With B3LYP-D4/C-PCM with 12 explicit outer waters, we obtain for aqueous-phase [Ba(C2H4NO2)(H2O)8]+ (capped square antiprismatic, singlet, ligand bound by 1 carboxyl O; ligand, in any protonation state: glycinate) an average Ba–O bond distance for coordinated carboxy groups of 2.790 angstrom, a Ba–water bond distance (avg.) of 2.917 angstrom, a hydrogen-bond number NHB (donor: solute, acceptor: outer waters) of 13 and a no. of H-bonds accepted from outer H₂O of 8.